Relaxed structures from a DFT study of these cases:
- C on O's site with added H near the interface of amorphous SiO2 on amorphous InGaZnO4
- C on O's site near the interface of amorphous SiO2 on amorphous InGaZnO4

They can include metastable forms and reference structures, such as a clean host or a free molecule. Learned potentials proposed many of the starting structures, and made any amorphous part.

A periodic cell (CGa20HIn20O149Si35Zn20, charge +5), relaxed in r2SCAN:
246
Lattice="11 0 0 0 11 0 0 0 26.3236" pbc="T T T"
Si 9.346 10.011 0.134
O 6.7 1.748 0.331
Zn 0.609 5.554 0.323
O 7.678 9.906 0.345
O 4.631 10.177 0.41
Zn 8.737 2.096 0.548
O 4.607 3.582 0.546
O 1.671 7.291 0.51
O 9.863 0.473 0.627
O 1.935 2.28 0.592
O 1.863 10.204 0.697
Ga 6.29 0.061 0.826
In 5.47 5.617 0.8
O 9.699 5.79 0.807
O 10.123 8.933 1.085
O 6.81 7.278 1.294
In 0.8 0.766 1.567
Zn 2.864 3.569 1.806
In 8.961 7.337 1.811
Ga 0.963 8.571 1.764
O 1.142 4.637 2.046
O 9.082 3.124 2.108
Zn 4.401 9.532 2.377
O 4.427 5.536 2.584
O 2.59 8.533 2.747
O 6.168 10.912 2.669
Ga 10.712 3.605 2.759
O 6.106 2.992 2.982
O 10.938 7.366 3.002
O 3.463 0.058 3.135
O 0.439 1.952 3.219
O 0.525 10.166 3.182
Zn 6.565 7.412 3.366
Zn 7.928 2.643 3.527
Zn 3.533 7.009 3.453
In 4.881 1.467 3.553
O 3.291 2.906 3.577
O 8.279 8.465 3.553
Ga 5.497 4.548 3.717
Zn 0.884 5.799 3.781
Zn 7.596 10.267 3.845
O 7.051 5.641 3.919
O 5.025 8.365 3.866
Ga 2.223 10.031 3.988
O 8.568 0.861 4.329
O 10.472 4.527 4.354
In 10.702 0.584 4.679
In 10.05 8.232 4.7
O 2.511 6.136 4.871
Ga 2.674 2.2 5.161
O 1.818 0.544 5.33
O 7.354 3.145 5.429
O 4.882 4.602 5.437
O 2.588 8.974 5.492
O 4.497 1.8 5.73
Zn 4.617 8.738 5.737
In 7.87 5.209 5.759
O 0.224 6.912 5.889
O 10.233 9.858 5.91
Zn 10.917 3.645 6.022
O 7.186 10.046 5.992
Ga 3.253 4.951 6.232
O 1.957 3.54 6.281
Ga 1.942 7.437 6.31
H 6.292 10.335 6.254
In 8.246 1.486 6.372
O 10.345 1.818 6.363
O 8.699 7.212 6.387
Ga 5.648 3.322 6.603
O 5.818 7.488 6.675
Ga 7.359 8.384 6.979
O 9.494 4.632 7.074
O 4.381 10.095 7.116
In 2.198 10.464 7.175
Ga 10.189 6.328 7.288
O 3.067 6.392 7.423
O 6.35 1.639 7.475
O 6.748 4.667 7.513
Ga 4.665 0.837 7.572
O 4.134 3.895 7.838
Zn 10.589 9.47 7.77
O 1.418 8.536 7.852
O 2.928 1.3 7.999
Zn 5.018 6.706 8.224
Ga 2.509 3.028 8.448
Zn 10.619 1.624 8.451
O 8.649 2.054 8.451
O 0.595 10.957 8.491
Ga 7.997 3.864 8.63
O 0.225 6.206 8.769
C 7.88 8.903 8.836
O 0.665 3.276 8.865
O 9.132 9.072 9.072
Ga 6.89 1.371 9.39
In 2.089 7.157 9.406
O 5.187 0.524 9.454
O 4.174 7.864 9.525
Ga 10.731 4.665 9.718
Zn 4.965 4.162 9.787
O 8.877 4.99 9.782
O 7.086 9.086 9.802
O 6.683 3.176 9.875
O 3.279 3.142 10.215
In 4.826 9.657 10.183
O 5.998 5.956 10.318
Zn 1.078 10.121 10.314
O 3.173 5.761 10.577
O 7.642 0.659 10.886
O 10.463 10.922 10.872
O 1.276 8.274 11.037
O 2.954 10.392 11
Ga 7.75 5.819 11.112
In 3.342 1.401 11.313
O 0.429 5.114 11.348
Ga 4.588 6.727 11.331
In 8.721 9.903 11.348
O 9.616 2.764 11.454
Zn 2.23 4.277 11.499
O 8.794 7.237 11.642
In 7.553 2.541 11.931
O 1.375 2.037 12.029
Ga 10.644 1.337 12.071
O 5.392 2.087 12.089
O 4.8 8.544 12.06
In 0.128 7.031 12.328
O 7.382 4.6 12.474
Zn 10.307 4.098 12.669
In 2.682 9.1 12.909
O 7.589 9.527 13.031
O 4.495 5.815 13.053
O 9.779 0.168 13.358
O 3.463 1.092 13.436
O 2.142 7.022 13.376
O 2.363 4.334 13.459
Zn 8.427 7.778 13.54
O 10.271 8.564 13.475
Si 5.035 1.505 13.601
Ga 5.758 9.192 13.645
O 10.12 5.712 13.686
O 1.237 10.316 13.702
O 5.867 0.125 13.816
Si 3.049 5.758 13.908
O 8.097 2.148 14.05
O 10.717 2.712 14.026
In 5.944 4.485 14.017
Si 10.714 10.008 14.085
Zn 7.803 0.197 14.195
In 1.86 2.322 14.152
O 6.565 7.649 14.371
O 5.252 2.697 14.626
O 4.05 9.197 14.579
Si 9.373 2.621 14.976
Si 9.726 5.577 15.265
O 9.059 4.122 15.5
O 3.44 5.729 15.468
O 8.636 6.78 15.525
O 10.255 10.066 15.644
O 6.41 5.356 15.728
Si 6.98 6.828 15.735
O 1.965 2.187 16.114
O 0.053 5.75 16.129
O 9.681 1.599 16.18
Si 3.974 9.729 16.156
O 5.351 10.543 16.361
O 2.694 10.654 16.43
O 7.843 10.836 16.416
Si 9.468 0.059 16.655
O 4.381 3.756 16.974
Si 3.589 5.148 17.003
O 6.534 7.63 17.04
Si 2.404 1.086 17.188
O 4.039 8.502 17.188
Si 6.467 0.189 17.311
O 6.263 1.788 17.382
O 2.092 4.973 17.596
Si 0.585 5.549 17.643
Si 4.933 2.577 17.921
Si 5.154 7.571 17.916
O 3.749 1.476 18.017
O 4.464 6.123 17.953
O 9.877 10.789 18.169
O 1.232 0.908 18.272
O 0.585 7.022 18.306
O 10.571 4.569 18.443
O 6.483 10.541 18.794
Si 10.862 0.73 19.078
O 10.012 2.095 19.252
O 5.346 3.186 19.363
O 5.664 8.087 19.365
Si 10.31 3.604 19.715
O 2.612 8.064 19.689
Si 1.135 7.397 19.767
Si 5.839 9.599 19.955
O 3.106 4.124 20.358
O 4.321 9.982 20.384
O 0.191 0.072 20.504
O 0.146 8.446 20.495
O 0.636 3.514 20.626
Si 4.676 3.911 20.623
O 9.079 4.162 20.649
O 1.241 6.048 20.646
O 5.287 5.396 20.89
Si 3.321 8.834 20.932
Si 1.74 4.581 21.06
O 6.674 9.644 21.336
Si 0.59 9.759 21.34
O 2.156 9.615 21.74
O 4.05 7.681 21.853
O 4.871 3.002 21.956
Si 5.002 6.4 22.118
Si 8.77 3.913 22.207
O 7.445 3.046 22.472
O 6.454 6.94 22.577
O 1.917 4.606 22.669
O 10.818 9.818 22.745
O 6.011 0.793 22.755
Si 6.714 10.344 22.809
Si 6.024 2.387 22.891
O 10.08 3.25 22.884
O 8.891 8.014 22.912
O 8.557 5.334 23.083
O 8.3 10.606 23.08
O 4.375 5.474 23.339
Si 7.877 6.827 23.267
Si 9.409 9.489 23.383
Si 2.945 4.885 23.854
O 6.095 9.48 24.039
O 5.689 2.755 24.45
Si 10.575 3.181 24.415
O 0.738 2.064 24.609
O 2.962 3.493 24.728
O 2.426 6.113 24.814
O 7.657 6.837 24.908
O 10.958 4.652 25.025
O 9.655 9.507 24.987
O 3.025 0.727 25.146
O 2.949 8.917 25.096
O 9.164 2.916 25.233
Si 2.211 2.166 25.294
In 8.758 5.039 25.477
Si 2.867 7.395 25.695
In 6.32 8.312 25.662
Si 3.1 10.306 25.935
Si 5.892 3.054 26.004
O 6.885 4.364 26.209
O 4.453 7.173 26.16

A periodic cell (CGa20HIn20O149Si35Zn20, charge +5), relaxed in r2SCAN:
246
Lattice="11 0 0 0 11 0 0 0 26.3236" pbc="T T T"
Si 9.337 10.04 0.144
O 6.674 1.741 0.364
Zn 0.553 5.529 0.361
O 7.668 9.912 0.358
O 4.579 10.158 0.42
O 1.666 7.23 0.506
Zn 8.718 2.09 0.58
O 1.907 2.296 0.641
O 4.582 3.561 0.574
O 9.856 0.482 0.698
O 1.791 10.175 0.709
Ga 6.252 0.04 0.829
In 5.424 5.601 0.824
O 9.643 5.766 0.826
O 10.125 8.924 1.046
O 6.762 7.282 1.261
In 0.818 0.758 1.649
Ga 0.937 8.516 1.717
In 8.913 7.359 1.765
Zn 2.813 3.588 1.87
O 1.047 4.63 2.131
O 8.981 3.15 2.152
Zn 4.297 9.558 2.397
O 4.387 5.524 2.616
O 6.056 10.919 2.664
Ga 10.611 3.613 2.804
O 2.496 8.532 2.783
O 10.888 7.341 2.949
O 3.253 0.104 3.038
O 6.029 2.997 3.062
O 0.322 1.955 3.259
Zn 6.529 7.511 3.304
O 0.38 10.114 3.331
In 4.765 1.448 3.522
Zn 7.812 2.538 3.511
Zn 3.519 7.035 3.492
O 8.261 8.52 3.465
O 3.213 2.918 3.631
Ga 5.489 4.583 3.775
Zn 0.826 5.84 3.809
O 6.995 5.732 3.918
O 4.959 8.383 3.874
Ga 2.138 10.031 4.034
Zn 7.398 10.257 3.971
O 8.414 0.892 4.423
O 10.301 4.562 4.431
In 10.076 8.409 4.572
In 10.576 0.62 4.746
O 2.459 6.151 4.855
Ga 2.621 2.135 5.198
O 1.676 0.526 5.364
In 8.358 5.163 5.368
O 7.325 3.335 5.516
O 4.851 4.69 5.496
O 2.696 9.059 5.533
O 4.378 1.535 5.636
O 0.21 7.086 5.833
Zn 4.799 9.123 5.769
O 6.723 9.857 5.76
O 9.971 9.916 5.961
Zn 10.955 3.678 6.199
Ga 3.174 4.978 6.241
H 5.789 6.678 6.151
O 8.686 7.211 6.24
O 1.931 3.537 6.259
Ga 1.954 7.525 6.298
In 8.138 1.615 6.418
O 10.243 1.888 6.391
Ga 7.412 8.486 6.729
Ga 5.734 3.623 6.766
O 5.764 7.44 6.755
O 9.54 4.748 7.111
In 2.142 10.51 7.236
Ga 10.198 6.481 7.26
O 2.843 6.352 7.416
Ga 4.642 0.887 7.478
O 6.248 1.84 7.474
O 4.285 10.056 7.481
O 6.726 4.962 7.677
Zn 10.562 9.516 7.753
O 2.888 1.361 7.891
O 4.101 3.934 7.854
O 1.393 8.607 7.871
Ga 2.467 3.041 8.425
O 0.501 0.027 8.515
Zn 10.519 1.681 8.491
O 8.565 2.202 8.472
Zn 5.616 6.505 8.564
C 7.829 8.93 8.647
Ga 7.952 4.008 8.709
O 0.624 3.347 8.764
O 0.202 6.321 8.767
O 9.069 9.015 8.976
Ga 6.777 1.489 9.436
In 2.218 7.071 9.354
O 5.093 0.668 9.476
O 4.301 7.709 9.451
O 6.99 9.145 9.571
Ga 10.77 4.751 9.667
In 4.686 9.658 9.776
O 6.601 3.301 9.909
Zn 4.814 4.133 9.892
O 8.933 5.001 9.88
O 3.169 3.053 10.2
Zn 1.047 10.005 10.279
O 3.433 5.618 10.548
O 6.235 6.163 10.453
O 7.671 0.687 10.8
O 2.931 10.331 10.835
O 10.441 10.738 10.931
O 1.388 8.161 10.999
Ga 7.906 5.869 11.25
In 8.619 9.817 11.197
In 3.367 1.305 11.253
O 0.52 5.1 11.302
Ga 4.706 6.766 11.386
O 9.687 2.668 11.461
Zn 2.293 4.261 11.506
O 8.94 7.327 11.669
In 7.635 2.536 11.947
O 1.384 1.901 12.034
O 4.789 8.58 12.009
Ga 10.663 1.199 12.069
O 5.477 2.125 12.083
In 0.187 7.016 12.342
O 7.489 4.592 12.526
Zn 10.452 4.014 12.635
In 2.754 9.05 12.857
O 7.63 9.528 12.964
O 4.571 5.791 13.073
O 2.211 6.963 13.347
O 9.864 0.135 13.447
O 3.54 1.035 13.351
O 2.437 4.273 13.441
Si 5.098 1.489 13.563
O 10.19 5.641 13.649
Zn 8.528 7.867 13.599
O 10.399 8.495 13.613
Ga 5.787 9.198 13.581
O 1.327 10.273 13.686
O 5.941 0.12 13.795
Si 3.111 5.706 13.902
O 8.155 2.128 14.05
In 6.006 4.427 14.026
In 1.908 2.227 14.119
O 10.786 2.71 14.066
Si 10.816 9.973 14.14
Zn 7.881 0.172 14.167
O 6.63 7.686 14.352
O 5.257 2.659 14.626
O 4.101 9.185 14.554
Si 9.429 2.606 14.984
Si 9.77 5.542 15.225
O 9.08 4.105 15.495
O 3.464 5.681 15.468
O 8.678 6.753 15.472
O 6.428 5.366 15.707
Si 7.021 6.827 15.701
O 10.373 10.064 15.705
O 2.047 2.143 16.08
O 0.082 5.721 16.116
Si 4.027 9.702 16.132
O 9.715 1.59 16.2
O 5.397 10.527 16.34
O 2.74 10.613 16.429
O 7.898 10.806 16.408
Si 9.52 0.047 16.671
O 4.416 3.725 16.99
Si 3.619 5.115 17.005
O 6.591 7.606 17.029
Si 2.448 1.049 17.176
O 4.096 8.471 17.161
Si 6.514 0.161 17.296
O 6.302 1.76 17.388
O 2.119 4.954 17.6
Si 0.607 5.523 17.633
Si 4.967 2.54 17.929
O 4.503 6.097 17.942
Si 5.205 7.54 17.895
O 3.783 1.438 18.023
O 1.25 0.898 18.239
O 9.893 10.776 18.196
O 0.596 6.994 18.302
O 10.593 4.547 18.441
O 6.513 10.509 18.78
Si 10.898 0.718 19.077
O 10.039 2.077 19.262
O 5.369 3.145 19.379
O 5.698 8.056 19.352
Si 10.327 3.587 19.716
O 2.625 8.036 19.678
Si 1.145 7.375 19.761
Si 5.859 9.571 19.937
O 3.126 4.121 20.344
O 4.337 9.948 20.361
O 0.253 0.064 20.499
O 0.163 8.433 20.488
O 0.651 3.497 20.63
Si 4.691 3.888 20.623
O 9.093 4.14 20.655
O 1.251 6.034 20.654
O 5.319 5.364 20.901
Si 3.34 8.802 20.918
Si 1.757 4.564 21.052
O 6.677 9.626 21.33
Si 0.618 9.742 21.335
O 2.181 9.578 21.741
O 4.067 7.65 21.843
O 4.861 2.988 21.968
Si 5.02 6.373 22.121
Si 8.771 3.907 22.213
O 7.435 3.059 22.494
O 6.464 6.931 22.587
O 6.015 0.788 22.749
O 1.937 4.563 22.661
O 10.835 9.813 22.736
Si 6.722 10.34 22.794
Si 6.018 2.38 22.902
O 10.07 3.238 22.91
O 8.903 8.025 22.937
O 8.308 10.616 23.043
O 8.572 5.337 23.084
O 4.387 5.45 23.346
Si 7.892 6.831 23.271
Si 9.421 9.512 23.377
Si 2.948 4.868 23.849
O 6.11 9.485 24.038
Si 10.555 3.172 24.443
O 5.673 2.728 24.467
O 0.716 2.06 24.652
O 2.941 3.495 24.761
O 2.404 6.118 24.762
O 7.664 6.836 24.912
O 9.655 9.594 24.981
O 10.936 4.643 25.054
O 2.899 8.907 25.111
O 2.982 0.725 25.196
Si 2.186 2.174 25.34
O 9.142 2.904 25.261
In 8.72 5.024 25.478
In 6.295 8.294 25.644
Si 2.845 7.37 25.672
Si 5.866 3.041 26.021
Si 3.049 10.291 25.956
O 4.428 7.147 26.137
O 6.848 4.36 26.219

A periodic cell (CGa20HIn20O149Si35Zn20, charge +5), relaxed in r2SCAN:
246
Lattice="11 0 0 0 11 0 0 0 26.3236" pbc="T T T"
Si 9.354 10.063 0.139
Zn 0.592 5.594 0.343
O 7.684 9.941 0.345
O 6.701 1.777 0.378
O 4.632 10.197 0.426
O 1.677 7.317 0.521
Zn 8.74 2.138 0.606
O 1.942 2.31 0.618
O 4.611 3.606 0.573
O 9.87 0.517 0.662
O 1.863 10.23 0.713
In 5.463 5.647 0.818
O 9.683 5.846 0.807
Ga 6.292 0.081 0.854
O 10.127 8.966 1.07
O 6.782 7.317 1.311
In 0.817 0.795 1.605
Zn 2.855 3.621 1.816
In 8.936 7.395 1.803
Ga 0.958 8.603 1.772
O 1.123 4.669 2.061
O 9.069 3.188 2.156
Zn 4.386 9.587 2.441
O 4.383 5.574 2.587
O 6.116 10.912 2.687
Ga 10.71 3.635 2.793
O 2.574 8.573 2.784
O 10.922 7.4 2.998
O 6.09 3.018 3.055
O 3.398 0.115 3.162
O 0.502 10.201 3.189
O 0.462 1.994 3.265
Zn 6.525 7.467 3.384
Zn 3.545 7.067 3.501
O 8.245 8.496 3.544
In 4.865 1.477 3.578
Zn 7.912 2.724 3.595
O 3.3 2.963 3.592
Ga 5.412 4.567 3.738
Zn 0.861 5.839 3.786
O 6.961 5.674 3.952
O 5.003 8.427 3.967
Ga 2.184 10.054 4.027
Zn 7.506 10.297 3.959
O 8.538 0.938 4.26
O 10.474 4.551 4.392
In 10.624 0.62 4.678
In 10.003 8.248 4.688
O 2.481 6.174 4.86
Ga 2.589 2.209 5.11
O 1.735 0.567 5.359
O 4.815 4.624 5.47
O 7.271 3.178 5.581
O 2.613 9.037 5.556
O 4.4 1.748 5.742
In 7.712 5.326 5.824
O 0.188 6.949 5.89
Zn 4.652 8.826 5.893
O 10.275 9.865 5.896
Zn 10.767 3.625 6.05
O 7.185 10.252 5.955
Ga 3.163 4.968 6.231
O 1.886 3.521 6.284
Ga 1.904 7.478 6.311
In 8.045 1.313 6.36
O 10.162 1.813 6.388
O 8.666 7.285 6.383
Ga 5.57 3.353 6.638
O 5.889 7.571 6.736
Ga 7.37 8.648 6.842
O 9.353 4.682 7.122
In 2.07 10.485 7.207
Ga 10.14 6.365 7.277
O 2.899 6.357 7.414
Ga 4.577 0.833 7.523
O 4.261 10.022 7.474
O 6.194 1.711 7.556
O 6.621 4.831 7.618
O 4.054 3.867 7.839
Zn 10.531 9.438 7.751
O 1.374 8.556 7.903
O 2.854 1.265 8.044
Zn 10.475 1.626 8.407
Ga 2.401 3.008 8.364
Zn 5.54 6.579 8.365
O 8.494 2.049 8.505
O 0.454 10.968 8.517
Ga 7.959 3.926 8.616
O 0.568 3.262 8.799
O 0.186 6.21 8.758
C 7.852 8.972 8.755
O 9.108 8.954 9.054
In 2.168 7.033 9.339
Ga 6.759 1.497 9.42
O 4.258 7.687 9.451
O 5.095 0.612 9.625
Ga 10.733 4.668 9.69
O 7.052 9.159 9.719
Zn 4.804 4.136 9.782
In 4.669 9.609 9.792
O 6.615 3.293 9.902
O 8.887 4.929 9.864
O 3.149 3.051 10.173
Zn 1 9.959 10.233
O 6.183 6.128 10.328
O 3.38 5.609 10.52
O 2.875 10.259 10.838
O 7.58 0.62 10.937
O 10.394 10.7 10.934
O 1.322 8.122 10.99
In 3.248 1.261 11.132
Ga 7.834 5.866 11.155
O 0.497 5.059 11.313
Ga 4.683 6.744 11.304
In 8.79 9.501 11.306
H 6.802 0.342 11.453
O 9.652 2.656 11.463
Zn 2.303 4.25 11.479
O 8.899 7.293 11.656
O 1.324 1.86 12.013
In 7.645 2.712 11.975
O 4.789 8.549 11.99
Ga 10.608 1.167 12.056
O 5.593 2.205 12.092
In 0.208 6.964 12.366
O 7.437 4.721 12.557
Zn 10.498 3.987 12.654
In 2.742 9.046 12.827
O 4.532 5.783 13.031
O 7.63 9.486 12.997
O 3.554 1.072 13.211
O 2.398 4.269 13.421
O 2.186 6.966 13.365
O 9.852 0.14 13.466
Si 5.104 1.512 13.499
O 10.34 8.523 13.507
Zn 8.498 7.779 13.649
Ga 5.778 9.159 13.57
O 5.937 0.117 13.666
O 10.168 5.632 13.66
O 1.316 10.246 13.704
Si 3.088 5.695 13.883
In 5.917 4.433 14.034
O 8.154 2.141 14.054
In 1.912 2.195 14.078
O 10.79 2.704 14.074
Si 10.797 9.96 14.134
Zn 7.864 0.178 14.161
O 6.588 7.639 14.369
O 4.094 9.196 14.525
O 5.197 2.637 14.621
Si 9.434 2.593 14.993
Si 9.764 5.524 15.242
O 3.478 5.653 15.442
O 9.094 4.086 15.527
O 8.662 6.734 15.478
O 6.432 5.319 15.72
Si 6.998 6.79 15.719
O 10.343 10.008 15.697
O 2.078 2.142 16.036
O 0.076 5.735 16.119
Si 4.034 9.716 16.105
O 9.736 1.558 16.185
O 5.404 10.557 16.276
O 2.742 10.617 16.406
O 7.892 10.81 16.389
Si 9.517 0.021 16.663
O 4.419 3.731 16.997
Si 3.613 5.113 16.997
O 6.594 7.578 17.045
O 4.123 8.496 17.141
Si 2.451 1.056 17.151
Si 6.505 0.17 17.272
O 6.299 1.768 17.383
O 2.112 4.949 17.58
Si 0.606 5.533 17.638
Si 4.963 2.542 17.936
O 4.478 6.114 17.929
Si 5.199 7.548 17.901
O 3.78 1.438 18.01
O 1.236 0.913 18.193
O 9.89 10.776 18.191
O 0.611 7.01 18.29
O 10.595 4.563 18.451
O 6.492 10.5 18.743
Si 10.901 0.73 19.061
O 10.049 2.091 19.254
O 5.358 3.14 19.388
O 5.689 8.065 19.355
Si 10.33 3.6 19.729
O 2.632 8.059 19.665
Si 1.155 7.393 19.752
Si 5.856 9.586 19.932
O 3.12 4.112 20.357
O 4.337 9.969 20.354
O 0.275 0.075 20.475
O 0.168 8.446 20.476
O 0.65 3.516 20.647
Si 4.687 3.89 20.636
O 1.263 6.047 20.633
O 9.094 4.151 20.662
O 5.304 5.375 20.892
Si 3.343 8.82 20.914
Si 1.76 4.583 21.065
O 6.688 9.664 21.311
Si 0.621 9.755 21.326
O 2.182 9.589 21.736
O 4.073 7.668 21.83
O 4.869 3.003 21.983
Si 5.026 6.392 22.113
Si 8.778 3.927 22.226
O 7.444 3.073 22.494
O 6.479 6.945 22.552
O 1.943 4.625 22.672
O 10.831 9.832 22.719
O 6.024 0.804 22.761
Si 6.73 10.355 22.791
Si 6.031 2.397 22.916
O 10.079 3.261 22.915
O 8.908 8.036 22.942
O 8.315 10.627 23.046
O 8.573 5.356 23.093
O 4.396 5.487 23.349
Si 7.886 6.849 23.277
Si 9.427 9.522 23.38
Si 2.959 4.911 23.864
O 6.12 9.476 24.014
Si 10.575 3.204 24.448
O 5.698 2.754 24.479
O 0.742 2.092 24.638
O 2.966 3.525 24.751
O 2.43 6.15 24.805
O 7.639 6.856 24.913
O 10.957 4.679 25.045
O 9.676 9.597 24.981
O 2.95 8.948 25.107
O 3.03 0.757 25.17
Si 2.216 2.196 25.32
O 9.168 2.939 25.274
In 8.751 5.064 25.49
Si 2.867 7.424 25.699
In 6.307 8.344 25.667
Si 5.896 3.074 26.032
Si 3.103 10.333 25.954
O 6.881 4.391 26.228
O 4.453 7.194 26.157

A periodic cell (CGa20HIn20O149Si35Zn20, charge +5), relaxed in r2SCAN:
246
Lattice="11 0 0 0 11 0 0 0 26.3236" pbc="T T T"
Si 9.383 10.016 0.142
Zn 0.617 5.562 0.348
O 7.712 9.909 0.342
O 6.722 1.739 0.351
O 4.656 10.168 0.419
O 1.691 7.29 0.521
O 9.904 0.474 0.643
Zn 8.765 2.085 0.571
O 1.957 2.279 0.609
O 4.627 3.578 0.564
O 1.891 10.2 0.709
In 5.473 5.619 0.812
O 9.708 5.795 0.827
Ga 6.319 0.049 0.857
O 10.145 8.922 1.084
O 6.804 7.281 1.304
In 0.843 0.757 1.603
Zn 2.868 3.581 1.818
In 8.964 7.346 1.821
Ga 0.976 8.564 1.79
O 9.082 3.12 2.131
O 1.141 4.628 2.058
Zn 4.409 9.547 2.413
O 4.399 5.544 2.582
O 6.147 10.876 2.689
Ga 10.717 3.586 2.77
O 2.607 8.528 2.774
O 6.101 2.963 3.005
O 10.949 7.361 3.016
O 3.426 0.073 3.143
O 0.539 10.155 3.178
O 0.472 1.949 3.259
Zn 6.543 7.416 3.388
Zn 3.576 7.036 3.515
In 4.878 1.439 3.577
Zn 7.928 2.623 3.563
O 3.305 2.919 3.593
O 8.269 8.423 3.557
Ga 5.441 4.514 3.701
Zn 0.876 5.787 3.799
O 6.991 5.62 3.921
O 5.037 8.408 3.946
Ga 2.22 10.013 4.017
Zn 7.515 10.215 3.974
O 8.573 0.836 4.243
O 10.474 4.501 4.362
In 10.656 0.548 4.673
In 10.013 8.177 4.723
O 2.516 6.126 4.875
Ga 2.601 2.182 5.125
O 1.772 0.525 5.347
O 4.85 4.57 5.43
O 7.307 3.056 5.494
O 2.646 8.991 5.533
O 4.412 1.725 5.746
In 7.731 5.227 5.785
Zn 4.72 8.914 5.844
O 0.222 6.842 5.874
O 10.296 9.797 5.919
Zn 10.779 3.538 5.997
O 7.214 10.15 5.982
Ga 3.213 4.915 6.229
In 8.092 1.22 6.343
O 1.885 3.507 6.288
Ga 1.943 7.428 6.283
O 10.221 1.732 6.382
O 8.675 7.215 6.417
Ga 5.611 3.262 6.569
O 5.867 7.575 6.723
Ga 7.394 8.567 6.935
O 9.381 4.584 7.055
Ga 10.149 6.265 7.247
In 2.088 10.442 7.194
O 3.037 6.359 7.433
O 6.222 1.631 7.534
O 6.654 4.643 7.526
O 4.244 10.021 7.451
Ga 4.558 0.826 7.573
O 4.059 3.841 7.782
O 1.339 8.479 7.81
Zn 10.512 9.383 7.797
O 2.823 1.28 8.059
Zn 4.963 6.743 8.166
O 8.544 1.978 8.429
Ga 2.392 3.029 8.391
Zn 10.516 1.558 8.47
Ga 8.016 3.814 8.494
O 0.496 10.892 8.491
O 0.134 6.122 8.758
O 0.561 3.228 8.909
C 7.836 8.999 8.861
O 9.084 9.099 9.217
Ga 6.797 1.438 9.385
In 1.96 7.14 9.373
O 4.088 7.793 9.55
O 5.044 0.653 9.584
Zn 4.924 4.118 9.63
O 8.782 4.958 9.736
Ga 10.646 4.623 9.774
O 6.982 9.228 9.754
O 6.681 3.243 9.891
In 4.703 9.658 9.956
O 3.223 3.238 10.159
O 5.76 5.863 10.264
Zn 0.995 10.144 10.328
O 10.506 0.214 10.843
O 2.879 5.924 10.813
H 9.009 7.269 10.809
O 7.557 0.735 10.886
O 0.978 8.272 10.857
O 2.886 10.394 10.948
Ga 7.447 5.508 10.971
In 3.445 1.414 11.117
Ga 4.441 6.781 11.32
O 0.319 5.149 11.406
In 8.783 10.174 11.362
O 9.589 2.879 11.473
Zn 2.134 4.24 11.524
O 8.361 7.058 11.493
O 1.51 2.167 12.029
In 7.535 2.523 11.96
O 4.797 8.614 12.025
Ga 10.723 1.537 12.135
O 5.36 2.101 12.098
O 7.302 4.54 12.525
In 0.506 7.035 12.459
Zn 10.123 4.255 12.71
In 2.912 9.519 13.013
O 7.675 9.503 12.976
O 4.528 5.846 13.064
O 9.753 0.188 13.3
O 3.475 0.839 13.312
O 10.278 8.583 13.267
Zn 8.518 7.712 13.437
O 2.319 4.476 13.514
O 2.297 7.211 13.503
Si 5 1.408 13.55
Ga 5.875 9.119 13.556
O 10.053 5.897 13.705
O 1.197 10.359 13.678
O 5.932 0.103 13.79
O 10.74 2.703 13.914
Si 3.113 5.851 13.948
Si 10.679 10 13.993
O 8.096 2.151 14.089
In 2 2.394 14.106
In 5.829 4.407 14.058
Zn 7.824 0.18 14.248
O 6.726 7.581 14.299
O 4.979 2.631 14.584
O 4.226 9.172 14.633
Si 9.434 2.604 14.937
Si 9.776 5.613 15.313
O 9.182 4.113 15.461
O 3.549 5.761 15.497
O 10.206 9.988 15.55
O 6.503 5.303 15.682
Si 7.046 6.788 15.715
O 8.7 6.762 15.712
O 9.806 1.557 16.103
O 2.03 2.207 16.054
O 0.154 5.734 16.107
Si 4.088 9.75 16.187
O 5.438 10.589 16.403
O 2.794 10.69 16.351
O 7.907 10.873 16.432
Si 9.544 0.032 16.609
O 4.482 3.794 16.984
Si 3.657 5.168 17.03
O 6.506 7.633 16.954
Si 2.485 1.109 17.132
O 4.077 8.562 17.26
Si 6.55 0.23 17.355
O 6.35 1.831 17.401
O 2.158 4.952 17.596
Si 0.651 5.532 17.641
Si 5.006 2.603 17.933
Si 5.2 7.595 17.927
O 3.82 1.503 17.972
O 4.501 6.152 17.992
O 9.999 10.76 18.105
O 1.314 0.927 18.213
O 0.647 7.006 18.298
O 10.628 4.554 18.43
O 6.557 10.583 18.834
Si 10.952 0.724 19.03
O 10.08 2.077 19.203
O 5.779 8.104 19.349
O 5.386 3.186 19.389
Si 10.359 3.582 19.705
O 2.658 8.037 19.701
Si 1.177 7.38 19.77
Si 5.902 9.609 19.971
O 0.282 0.061 20.449
O 3.145 4.124 20.366
O 4.366 9.961 20.364
O 0.189 8.437 20.484
O 0.682 3.489 20.619
O 9.123 4.123 20.639
O 1.259 6.026 20.642
Si 4.712 3.911 20.65
O 5.326 5.394 20.91
Si 3.365 8.823 20.936
Si 1.773 4.565 21.069
Si 0.633 9.756 21.323
O 6.713 9.653 21.36
O 2.197 9.606 21.735
O 4.098 7.681 21.858
O 4.899 3 21.978
Si 5.042 6.397 22.142
Si 8.806 3.913 22.207
O 7.473 3.055 22.474
O 6.491 6.942 22.594
O 1.948 4.597 22.675
O 10.837 9.844 22.709
O 6.042 0.798 22.776
Si 6.747 10.349 22.837
Si 6.059 2.393 22.915
O 10.11 3.251 22.896
O 8.927 8.027 22.928
O 8.598 5.344 23.062
O 8.331 10.619 23.102
Si 7.919 6.832 23.279
O 4.399 5.472 23.352
Si 9.448 9.505 23.391
Si 2.966 4.887 23.869
O 6.124 9.474 24.052
Si 10.594 3.183 24.433
O 5.727 2.765 24.47
O 0.761 2.07 24.622
O 2.982 3.497 24.745
O 2.436 6.124 24.807
O 7.693 6.833 24.918
O 10.971 4.655 25.043
O 9.719 9.536 24.989
O 2.966 8.919 25.101
O 3.048 0.728 25.161
O 9.182 2.911 25.247
Si 2.233 2.166 25.313
In 8.774 5.032 25.505
Si 2.88 7.398 25.701
In 6.339 8.31 25.68
Si 3.125 10.304 25.949
Si 5.919 3.05 26.032
O 4.468 7.166 26.15
O 6.904 4.365 26.239
